First-principles data

| compound | space group | method | result |
|---|---|---|---|
| Li2EuGeS4 | I-42m | r²SCAN | average frequency weighted by the Li partial VDOS 313 1/cm; average frequency weighted by the Eu partial VDOS 77 1/cm; average frequency weighted by the Ge partial VDOS 216 1/cm; average frequency weighted by the S partial VDOS 231 1/cm |
| KNO3 | R3m | r²SCAN | average frequency weighted by the K partial VDOS 122 1/cm; average frequency weighted by the N partial VDOS 933 1/cm; average frequency weighted by the O partial VDOS 450 1/cm |
| HfTa(PO4)3 | R3c | r²SCAN | average frequency weighted by the Hf partial VDOS 168 1/cm; average frequency weighted by the Ta partial VDOS 189 1/cm; average frequency weighted by the P partial VDOS 663 1/cm; average frequency weighted by the O partial VDOS 514 1/cm |
| C12H8MnN10 | P-1 | r2SCAN+rVV10 | average frequency weighted by the Mn partial VDOS 172 1/cm; average frequency weighted by the C partial VDOS 835 1/cm; average frequency weighted by the N partial VDOS 618 1/cm; average frequency weighted by the H partial VDOS 1667 1/cm |
| columbite nickel(II) niobate | - | r2SCAN+U | average frequency weighted by the Ni partial VDOS 214 1/cm; average frequency weighted by the Nb partial VDOS 251 1/cm; average frequency weighted by the O partial VDOS 451 1/cm |
| Sr2TiRuO6 | I4/m | r²SCAN | average phonon wavenumber 317 1/cm; Debye temperature ΘD based on the mean phonon frequency ⟨ω⟩ 609 K; widest phononic band gap 144 1/cm; zero-point energy 59.0 meV/atom; isochoric specific heat capacity (298 K) 0.477 J/g·K |
| A15 V3Au | Pm-3n | r²SCAN | average frequency weighted by the V partial VDOS 200 1/cm; average frequency weighted by the Au partial VDOS 117 1/cm |
| Cu3Sn | P6_3/mmc | r²SCAN | average frequency weighted by the Cu partial VDOS 135 1/cm; average frequency weighted by the Sn partial VDOS 126 1/cm |
| Y3ScO6 | Cmc2_1 | r²SCAN | average frequency weighted by the Y partial VDOS 192 1/cm; average frequency weighted by the Sc partial VDOS 306 1/cm; average frequency weighted by the O partial VDOS 403 1/cm |
| smirnite (Bi2O2(TeO3)) | - | r2SCAN+rVV10 | average frequency weighted by the Bi partial VDOS 105 1/cm; average frequency weighted by the Te partial VDOS 181 1/cm; average frequency weighted by the O partial VDOS 371 1/cm |
| aluminium oxide | Pbca | r²SCAN | average frequency weighted by the Al partial VDOS 430 1/cm; average frequency weighted by the O partial VDOS 543 1/cm |
| potassium thioarsenite | P2_13 | r2SCAN+rVV10 | average frequency weighted by the K partial VDOS 114 1/cm; average frequency weighted by the As partial VDOS 166 1/cm; average frequency weighted by the S partial VDOS 196 1/cm |
| half-Heusler MnPtSn | F-43m | r²SCAN | average frequency weighted by the Mn partial VDOS 161 1/cm; average frequency weighted by the Pt partial VDOS 108 1/cm; average frequency weighted by the Sn partial VDOS 133 1/cm |
| hexagonal zinc(II) sulfide | - | r²SCAN | average frequency weighted by the Zn partial VDOS 151 1/cm; average frequency weighted by the S partial VDOS 276 1/cm |
| Mg2InSbO6 | R3 | r²SCAN | average frequency weighted by the Mg partial VDOS 331 1/cm; average frequency weighted by the In partial VDOS 175 1/cm; average frequency weighted by the Sb partial VDOS 243 1/cm; average frequency weighted by the O partial VDOS 460 1/cm |
| LiCdBO3 | P-6 | r²SCAN | average frequency weighted by the Li partial VDOS 432 1/cm; average frequency weighted by the Cd partial VDOS 125 1/cm; average frequency weighted by the B partial VDOS 890 1/cm; average frequency weighted by the O partial VDOS 478 1/cm |